Computed values

DFT (r2SCAN) run on tetragonal Al3 Co9 Ti4 (I4/mmm, No. 139) finished: net magnetic moment μ = 0.62 Bohr magnetons per atom
r2SCAN+rVV10 run on cubic As4 Cs3 Ga7 Ge6(110) (F-43m, No. 216) finished: γ_surf = 0.81 J/m2